Simulation summary

A Ga atom (bonded to 4 O; 3.91 Å from the defect) at an O vacancy (charge +2; the missing O was bonded to 2 Ga and 1 Zn; nearest metals Ga at 2.3 Å, Zn at 2.6 Å, Ga at 3.0 Å, Ga at 3.4 Å and Zn at 3.4 Å) in amorphous InGaZnO4 (a-InGaZnO4) was studied in r²SCAN (remark: not checked against measurements; a learned potential made the glass; without the cell's charged background, about 0.2 eV higher per unit of positive charge; with the core hole its sign may differ), where its initial-state Ga 1s binding energy relative to the average for gallium in the defect-free film equals -0.41 eV and its Ga 1s binding energy shift without final-state effects, relative to the same atom in the absence of the defect equals -0.34 eV.